Simulation summary

Task: estimate the HSE06 with spin–orbit coupling result for p-type conduction in HfTi2Ni3PdAs4 [#6].
Answer: maximum power factor divided by relaxation time at room temperature 3.5 ×10¹⁰ W/(m K² s), maximum power factor divided by relaxation time at 600 K 6.6 ×10¹⁰ W/(m K² s) and maximum power factor divided by relaxation time at 900 K 6.0 ×10¹⁰ W/(m K² s)

Q: What does r²SCAN+U+rVV10 give for titanium dibromide (TiBr2) [#164] (at 300 kelvin)?
A: The median speed of heat-carrying phonons along the lowest-κ direction is 0.90 km/s and the median phonon lifetime (heat-carrying modes, minimum-κ direction) is 19 ps.

Task: estimate the r²SCAN result for NaI3O8 [#81].
Answer: static dielectric constant ε_0 14

Task: estimate the r²SCAN result for half-Heusler HfIrSb.
Answer: Hf-projected mean phonon frequency 139 cm^-1, Ir-projected mean phonon frequency 134 cm^-1 and Sb-projected mean phonon frequency 160 cm^-1

Task: estimate the r²SCAN result for Fe2Ni [Cmcm].
Answer: one-dimensional rms displacement of Fe atoms at 0 K 0.040 Å and one-dimensional rms displacement of Ni atoms at 0 K 0.041 Å

Q: What does r²SCAN give for AgHf2TeO8 [#65] (at 300 kelvin)?
A: The phonon thermal conductivity is 13 W/m-K, the κ_lat without phonon-isotope scattering is 13 W/m-K, the lattice thermal conductivity at a crystallite size of 100 nm is 8.6 W/m-K, the phonon thermal diffusivity is 5.1 mm²/s, the isochoric heat capacity per unit volume is 2.57 MJ/(m³ K) and the heat-capacity-weighted anharmonic linewidth-to-frequency ratio in percent is 1.4.

Q: What does r²SCAN give for gadolinium pyrosilicate (Gd2Si2O7) [#62]?
A: The pressure coefficient of the highest-frequency mode is 4.9 cm-1/GPa, the Grüneisen parameter of the highest-frequency mode is 0.54, the lowest mode gamma of vibrations at 50 cm-1 or higher is -0.9 and the K_0 is 115 GPa.

Q: What does r²SCAN give for pyrochlore scandium disilicate (remark: has imaginary modes; without LO-TO splitting)?
A: The highest Γ-point phonon frequency is 879 cm^-1.

Q: What does r²SCAN give for PrPS4 [#142] (at 300 kelvin)?
A: The third-order force as a percentage of the second-order force for classical thermal displacements is 17, the percent of heat-carrying phonon scattering due to four-phonon processes is 7 and the percentage contribution of tunneling to thermal conductivity is 11.

Task: estimate the r²SCAN+rVV10 result for elpasolite cesium sodium bismuth chloride.
Answer: Bi–Cl nearest-neighbor distance 2.69 Å, Na–Cl nearest-neighbor distance 2.69 Å and Cs–Cl nearest-neighbor distance 3.81 Å

Q: What does r²SCAN give for ordered Cd0.5Zn0.5O [#156] (remark: signs depend on the cell's orientation)?
A: The piezoelectric strain tensor component d15 is -39.3 pC/N, the piezoelectric strain tensor component d22 is 7.3 pC/N, the piezoelectric strain tensor component d31 is -7.0 pC/N and the piezoelectric strain tensor component d33 is 11.9 pC/N.

Q: What does PBEsol with spin–orbit coupling give for Ta3W [#123]?
A: The λ_e-ph is 0.64, the partial λ of the lowest three phonon branches relative to λ_tot is 37 %, the superconducting transition temperature is 3.0 K, the anisotropic T_c is 3.2 K, the superconducting transition temperature from the McMillan formula is 3.3 K and the Allen-Dynes superconducting critical temperature is 3.4 K.